## a-SiO2 (4.1 OH/nm²), (1,3-cyclohexadiene)(p-cymene)ruthenium adsorbed, 1.45 nm² cell
r2SCAN+rVV10 results
remark: one patch of a glass that a learned potential made; the slab has a lower form
shortest distance from the molecule's Ru to the surface's H: 2.72 Å
Δd_max(Ru–C)/d_0 upon adsorption: 3 %
net QTAIM (Bader) charge of the adsorbed species: 0.10 e

## clean a-InGaZnO4 slab, surface Zn atom (bonded to 3 O, and to Cl of the adsorbate; 1.7 Å below the adsorbate-free surface's top heavy atom) beside intact adsorbed GaCl3, coverage 0.86 per nm²
r2SCAN on r2SCAN+rVV10 geometries results
remark: one small patch, and a learned potential made the glass; partly dissociated, with a bond stretched by over 18%
ground-state partial charge on Zn from Bader analysis: 1.25 e
QTAIM charge of Zn in the presence of the core hole, including the hole's charge: 1.83 e